First-principles data

DFT-PBEsol gives a neutral vacancy on the copper sublattice (site 1 of 2) in Ag3Cu2Al in P3m1, No. 156 (24-site supercell) a density of states within about 0.4 eV of the Fermi energy of 0.286 states/eV per atom.
r2SCAN+D3(BJ) gives an iodine atom occupying a selenium lattice site in MgAgSe2O6 in C2/m, No. 12 (1 out of 6) a density of states within about 0.4 eV of the Fermi energy of 0.216 states/eV per atom.
DFT-PBEsol predicts that Zr5Ti2N7 in I4/mmm has a density of states within about 0.4 eV of the Fermi energy of 0.379 states/eV per atom, a G_VRH of 169.3 GPa, a Young's modulus (Voigt–Reuss–Hill average) of 420.2 GPa, an elastic stiffness constant C11 of 488.8 GPa, an elastic stiffness constant C12 of 214.2 GPa and an elastic stiffness constant C13 of 111.8 GPa.
HSEsol gives Zr5Ti5Ge6 in Amm2, No. 38 a density of states within about 0.4 eV of the Fermi energy of 0.412 states/eV per atom.
DFT-HSE06 predicts that Ti3Ta2Ru4Co in P4mm, No. 99 has a density of states within about 0.4 eV of the Fermi energy of 0.652 states/eV per atom.
SG4 predicts that a neutral vacancy on the gallium sublattice (10-fold site) in BaCo2Ga9 in P6/mmm, No. 191 (24-site supercell) has a density of states within about 0.4 eV of the Fermi energy of 0.361 states/eV per atom.
DFT-r2SCAN predicts that Pd substituting for Ta in Ta2GaC MAX phase in P63/mmc (1 in 16) has a density of states within about 0.4 eV of the Fermi energy of 0.357 states/eV per atom.
DFT-r2SCAN predicts that LaAu9Bi2 in C2/m has a density of states within about 0.4 eV of the Fermi energy of 0.410 states/eV per atom.